First-principles data

HSE06 on r²SCAN geometries run on amorphous In-Ga-Zn oxide (In:Ga:Zn = 2:1:3), O atom (bonded to 2 In, 1 Ga and 1 Zn; 2.76 Å from the defect) at interstitial H (charge -1; as H on metal; nearest metals In at 1.7 Å, Ga at 2.6 Å, Zn at 2.7 Å, Ga at 2.8 Å and Zn at 3.1 Å) (remark: such values missed their lab check; a learned potential made the glass; usually not the lowest form at this charge; includes a lasting rearrangement of the glass) finished: ¹⁷O NMR quadrupolar coupling parameter C_Q = 1.68 MHz
scalar-relativistic r²SCAN run on isolated neutral S–K atom pair, best candidate found for the electronic ground state finished: highest occupied molecular orbital energy at a separation of 1 Å = -2.51 eV, highest occupied molecular orbital energy at a separation of 1.1 Å = -2.51 eV, highest occupied molecular orbital energy at a separation of 1.2 Å = -2.53 eV, highest occupied molecular orbital energy at a separation of 1.3 Å = -2.56 eV, highest occupied molecular orbital energy at a separation of 1.4 Å = -2.65 eV, highest occupied molecular orbital energy at a separation of 1.5 Å = -2.49 eV
r²SCAN run on amorphous In-Ga-Zn oxide (In:Ga:Zn = 1:4:1), O atom (neighbours Ga at 1.86 Å (which has 4 O), Ga at 1.88 Å (4 O), Zn at 1.99 Å (3 O); 2.93 Å from the defect) at an O vacancy holding one H (charge +1; as H on metal; the missing O was bonded to 1 In and 2 Ga; nearest metals Zn at 2.0 Å, In at 2.3 Å, Ga at 2.7 Å, Ga at 3.1 Å and Ga at 3.4 Å) (remark: such values missed their lab check; a learned potential made the glass; includes a lasting rearrangement of the glass) finished: ¹⁷O NMR quadrupolar coupling parameter C_Q = 4.52 MHz, η (EFG) = 0.31
G0W0@r²SCAN + r²SCAN relaxation energies run on monoclinic YAl3N4 in Cm, #8, W at the Al position (WAl), chemically ordered alloy, 2a site, 4 N neighbors, mean bond length 1.96 Å (remark: spin-orbit coupling matters here, and is left out; less sure for a partly filled d or f shell; the host's gap may be too narrow; not converged with the cell's size; not checked against measurements) finished: charge-state transition level (2+/+) referenced to the VBM = 2.66 eV